We ran MACE-MPA-0 (machine-learned potential) on Rb2NaAs (space group P63/mmc) and found that its bulk modulus K is 11 GPa.
When a Pt3AuZn2(110) slab (space group P4/mmm, No. 123) (4.0 Å thin film) is calculated with HSE06 (remark: doubtful: it includes the strain energy of another functional's geometry), the surface formation energy is 1.57 J/m².
We ran r2SCAN+rVV10 on Li substituting for Ni (next to 12 Ni) in Ni3Fe (space group P4/mmm) (1 in 24) (remark: doubtful: it includes the strain energy of another functional's geometry) and found that its substitution energy E_sub is 0.19 eV.
When Hf2PtSi3 (space group Fmmm, No. 69) is calculated with HSE06, the density of states within about 0.4 eV of the Fermi energy is 0.227 states/eV per atom.
When Ag4TaVP2O12 (space group Cm, No. 8) is calculated with HLE16 (remark: doubtful), the CBM effective mass is 5.74 m_e.
We ran HSE06 on Ti3SiO (space group Cmcm, No. 63) and found that its density of states within about 0.2 eV of the Fermi energy is 0.288 states/eV per atom.
When V5MoMn4 (space group P4/mmm, No. 123) is calculated with HSE06, the density of states within about 0.2 eV of the Fermi energy is 0.387 states/eV per atom.
When Co substituting for Pt in Y2PtSi3 (space group P6/mmm) (1 in 4) is calculated with r2SCAN, the substitution energy E_sub is 1.75 eV.